Compound & Symmetry & Theory & Bulk elastic modulus [GPa] \\
\hline
Fe3Co2Ni & Cmmm & PET-OMat-S (machine-learned potential) & 171 \\
ordered HgTe0.5Se0.5 & P-4m2, tetragonal & Stillinger-Weber (force field) & 46 \\
WMoSTeSe2 & Pm, monoclinic & PET-OMAD-S+D3(BJ) (machine-learned potential) & 69 \\
Ta2Nb3CN4 & I4/mmm & DFT-PBEsol & 331 \\
YScAlN3 & P3m1, trigonal & DFT-PBE & 190 \\
Ba4SiGe3O12 & P1, triclinic & MACE-MPA-0 (machine-learned potential) & 49 \\
PbMnCl2I2 & P2/m, monoclinic & PBE+D3(BJ) & 18 \\
Cd2PI & R3m, rhombohedral & DFT-PBEsol & 28 \\
Ti4Mo3WC4N4 & P3m1, trigonal & MACE-MPA-0 (machine-learned potential) & 301 \\
Fe2CoNi & I-4m2 & MEAM (force field) & 197 \\
Mn3FePt5Ni7 & P2, monoclinic & PET-OMat-S (machine-learned potential) & 172 \\
Cd2HgSe3 & P3m1 & Stillinger-Weber (force field) & 53 \\
Hg3Zn3Se3TeS2 & P31m, trigonal & PET-OMAD-S (machine-learned potential) & 55 \\
GeSb2Se4 & R3m, rhombohedral & DFT (LDA) & 49 \\
ordered Cd0.5Hg0.5Te & P-4m2, tetragonal & PBE+D4 & 38 \\
ordered InP0.6As0.4 & I-4m2, tetragonal & SevenNet-0 (machine-learned potential) & 53 \\